DFT results

Formula  Symmetry  Case  Theory  V/N [Å^3/atom]
orthorhombic Eu2 Mg1 O9 Ti3  Fmm2  -  PBE+U  12
trigonal ordered In0.75Ga0.125Al0.125N  P3m1  -  DFT (LDA)  14
RbLuSn2O6  Amm2  at 1.5 GPa  AM05  14
orthorhombic As2 Ga3 P1  Imm2  -  GFN1-xTB (tight binding)  23